DFT results

LAK ΔSCF on r²SCAN geometries gives an O atom (neighbours Ga at 1.80 Å (which has 4 O), Ga at 1.87 Å (5 O), In at 2.19 Å (6 O); 2.49 Å from the defect) at an O vacancy (charge +2; the missing O was bonded to 2 In and 2 Ga; nearest metals In at 2.1 Å, Ga at 2.4 Å, Ga at 2.5 Å, In at 2.5 Å and Ga at 3.6 Å) in a-In-Ga-O (cation ratio In:Ga = 1:2) (remark: not checked against measurements; a learned potential made the glass; without the cell's charged background, about 0.2 eV higher per unit of positive charge) a core-level O 1s binding-energy shift (relative to its element's mean in the defect-free film) of 0.25 eV.
r²SCAN ΔSCF gives sulfur replacing oxygen adjacent to phosphorus replacing silicon in alpha-quartz SiO2 (space group No. 154) (charge +1, atom: O with 1 P at 1.53 Å and 1 Si at 1.69 Å, 1.5 Å from the defect) (remark: such values missed their lab check) a core-level O 1s binding-energy shift (relative to the perfect crystal) of 2.27 eV, an initial-state part of the O 1s shift (relative to the perfect crystal) of 2.49 eV and a final-state (screening) part of the O 1s shift (relative to the perfect crystal) of -0.22 eV.
PBEsol ΔSCF on r²SCAN geometries gives bromine replacing oxygen in α-Al2O3 (charge +1, atom: O with 4 Al at 1.75 to 2.07 Å, 3.9 Å from the defect) (remark: such values missed their lab check) a core-level O 1s binding-energy shift (relative to the perfect crystal) of 0.75 eV.
PBEsol ΔSCF on HSE06 geometries gives an O atom (bonded to 2 Si at 1.62 to 1.63 Å with an angle of 139°; 3.3 Å from the defect's centre; 1.6 Å into the amorphous SiO2 from the interface) at a Si dangling bond (backed by three Si, a centre of the Pb family) (charge 0; spin moment 1 μB; 1.3 Å into the Si from the interface) in a stack of SiO2 on Si(001) (model 2) (remark: atoms' shifts narrowly missed their lab check; one small model of the interface; the mean of any spin-split line) a core-level O 1s binding-energy shift (relative to the same atom without the defect) of -0.03 eV.
r²SCAN ΔSCF gives an O atom (neighbours Ga at 1.88 Å (which has 5 O), In at 2.03 Å (5 O), In at 2.15 Å (6 O); 2.77 Å from the defect) at interstitial H (charge -1; as H on metal; nearest metals Zn at 1.8 Å, In at 1.8 Å, In at 2.8 Å, Ga at 2.9 Å and In at 3.0 Å) in amorphous phase of In-Ga-Zn-O with 4:1:1 cation stoichiometry (remark: not checked against measurements; a learned potential made the glass; usually not the lowest form at this charge; without the cell's charged background, about 0.2 eV higher per unit of positive charge) a core-level O 1s binding-energy shift (relative to its element's mean in the defect-free film) of -0.04 eV.
r²SCAN ΔSCF predicts that an O atom (neighbours Ga at 1.84 Å (which has 4 O), In at 2.04 Å (6 O), In at 2.13 Å (6 O); 2.95 Å from the defect) at an O vacancy holding one H (charge +1; as H on metal; the missing O was bonded to 1 In and 2 Ga; nearest metals Ga at 1.8 Å, In at 2.2 Å, Ga at 2.9 Å, Ga at 3.4 Å and Ga at 3.6 Å) in amorphous phase of In-Ga-Zn-O with 2:3:1 cation stoichiometry (remark: not checked against measurements; a learned potential made the glass; includes a lasting rearrangement of the glass; without the cell's charged background, about 0.2 eV higher per unit of positive charge) has a core-level O 1s binding-energy shift (relative to its element's mean in the defect-free film) of -0.30 eV.
HSE06 ΔSCF on r²SCAN geometries gives an O atom (neighbours Zn at 1.99 Å (which has 4 O), Zn at 2.03 Å (4 O), Ga at 2.09 Å (5 O), In at 2.19 Å (6 O); 3.19 Å from the defect) at an O vacancy holding two H (charge 0; as two H on metals; the missing O was bonded to 1 In, 1 Ga and 2 Zn; nearest metals Ga at 1.9 Å, Zn at 2.1 Å, Zn at 3.1 Å, In at 3.3 Å and In at 3.4 Å) in melt-quenched amorphous InGaZnO4 (quench rate 270 K/ps) (remark: not checked against measurements; a learned potential made the glass; includes a lasting rearrangement of the glass) a core-level O 1s binding-energy shift (relative to its element's mean in the defect-free film) of 0.24 eV.
HSE06 ΔSCF on r²SCAN geometries predicts that an O atom (of a hydroxyl; neighbours In at 2.12 Å (which has 6 O), In at 2.31 Å (6 O); H at 0.967 Å; 0.97 Å from the defect) at interstitial H (charge +1; as a hydroxyl; nearest metals In at 2.7 Å, Ga at 2.9 Å, In at 2.9 Å, Ga at 3.2 Å and Ga at 3.3 Å) in amorphous phase of In-Ga-Zn-O with 1:2:1 cation stoichiometry (remark: a learned potential made the glass; includes a lasting rearrangement of the glass; without the cell's charged background, about 0.2 eV higher per unit of positive charge) has a core-level O 1s binding-energy shift (relative to its element's mean in the defect-free film) of 0.89 eV.